Simulation summary

With DFT-PBEsol, we obtain for Ga$_{5}$InP$_{6}$ [No. 156] a density of 4.290 g/cm3, a mean nearest-neighbour distance of 2.364 angstrom, a length of lattice vector a of 3.894 angstrom, a unit-cell parameter c of 19.14 angstrom and an average distance from the In site to its 4 nearest neighbors of 2.483 angstrom. Calculations on GeBiInS4 [R3m] with rev-vdW-DF2 yield a density of 5.375 g/cm3, a mean nearest-neighbour distance of 2.631 angstrom, a length of lattice vector a of 3.882 angstrom, a unit-cell parameter c of 37.26 angstrom and an average distance from the In site to its 6 nearest neighbors of 2.682 angstrom.